Simulation summary

DFT-HSE06 predicts that substitutional carbon complexed with carbon at an interstitial site in diamond cubic silicon (charge -1, spin 1/2, about C2v symmetry, nucleus: Si with 4 Si at 2.34 to 2.36 Å, 5.49 Å from the atom with the most spin, mean of 4 alike) (remark: the isotropic part lacks core polarization) has a smallest-magnitude principal value of the ²⁹Si hyperfine tensor of -8.72 MHz, a ²⁹Si hyperfine parameter A2 (principal values ordered by magnitude) of -8.96 MHz and a largest-magnitude principal value of the ²⁹Si hyperfine tensor of -11.6 MHz.

DFT-HSE06 gives interstitial carbon complexed with interstitial carbon in 4H-silicon carbide (4H polytype, charge +1, spin 1/2, about Cs symmetry, nucleus: Si with 4 C at 1.86 to 1.89 Å, 2.8 Å from the atom with the most spin) (remark: the isotropic part lacks core polarization) a smallest-magnitude principal value of the ²⁹Si hyperfine tensor of -29.6 MHz, a ²⁹Si hyperfine parameter A2 (principal values ordered by magnitude) of -29.8 MHz and a largest-magnitude principal value of the ²⁹Si hyperfine tensor of -43.7 MHz.